First-principles data

At the r²SCAN level, Na₂Ag₃Cd (R3̄m, no. 166) shows an Ag 4d PDOS per atom integrated over occupied states of 9.9, a centroid of the occupied Ag 4d PDOS (E_F = 0) of -4.81 eV, a Cd 4d PDOS per atom integrated over occupied states of 10 and a centroid of the occupied Cd 4d PDOS (E_F = 0) of -9.30 eV.